First-principles data

| compound | symmetry | theory | result |
|---|---|---|---|
| Sr3Au11 | No. 71 | r2SCAN | nearest neighbours (Au–Au) 2.71 Å; nearest neighbours (Sr–Au) 3.24 Å |
| Au4In3 | I4/mmm | r2SCAN | nearest neighbours (Au–In) 2.68 Å |
| Ag4SbTe | No. 123 | r2SCAN | nearest neighbours (Ag–Sb) 2.84 Å; nearest neighbours (Ag–Te) 2.93 Å |
| Pd2PtCu4 | No. 71 | r2SCAN | nearest neighbours (Pt–Cu) 2.56 Å; nearest neighbours (Pd–Cu) 2.59 Å |
| PuHfBr6 | No. 12 | r2SCAN+rVV10 | nearest neighbours (Hf–Br) 2.61 Å; nearest neighbours (Pu–Br) 2.91 Å |
| LaNi2Al2 | No. 129 | r2SCAN | nearest neighbours (Ni–Al) 2.40 Å; nearest neighbours (La–Ni) 3.18 Å |
| Ba8IrPt2Ag | No. 10 | r2SCAN | nearest neighbours (Ba–Ir) 3.06 Å; nearest neighbours (Ba–Pt) 3.12 Å; nearest neighbours (Ba–Ag) 3.32 Å |
| K3ReTeO8 | No. 160 | r2SCAN | nearest neighbours (Re–O) 1.72 Å; nearest neighbours (Te–O) 1.82 Å; nearest neighbours (K–O) 2.65 Å |
| Tl2PuGeSe4 | No. 10 | r2SCAN+rVV10 | nearest neighbours (Pu–Se) 2.79 Å; nearest neighbours (Ge–Se) 2.81 Å; nearest neighbours (Tl–Se) 3.26 Å |
| Ba3AuGa | No. 12 | r2SCAN | nearest neighbours (Ga–Ga) 2.54 Å; nearest neighbours (Ba–Au) 3.32 Å; nearest neighbours (Ba–Ga) 3.37 Å |
| SrCa2F7 | No. 12 | r2SCAN | nearest neighbours (F–F) 2.15 Å; nearest neighbours (Ca–F) 2.33 Å; nearest neighbours (Sr–F) 2.45 Å |
| Ba4(CN2)N2 | No. 62 | r2SCAN | nearest neighbours (C–N) 1.23 Å; nearest neighbours (Ba–N) 2.56 Å |
| MoNi15Zn4 | No. 123 | r2SCAN | nearest neighbours (Ni–Zn) 2.48 Å; nearest neighbours (Ni–Ni) 2.49 Å; nearest neighbours (Mo–Ni) 2.51 Å |
| C8H13NO3S | No. 4 | r2SCAN+rVV10 | nearest neighbours (H–N) 1.02 Å; nearest neighbours (C–H) 1.09 Å; nearest neighbours (C–O) 1.20 Å; nearest neighbours (C–S) 1.79 Å |
| SrReF6 | R-3 | r2SCAN | nearest neighbours (Re–F) 1.96 Å; nearest neighbours (Sr–F) 2.42 Å |
| C10H10ClN3O2S | No. 9 | r2SCAN+rVV10 | nearest neighbours (H–N) 1.02 Å; nearest neighbours (C–H) 1.08 Å; nearest neighbours (C–N) 1.33 Å; nearest neighbours (C–C) 1.39 Å; nearest neighbours (O–S) 1.44 Å; nearest neighbours (C–Cl) 1.69 Å |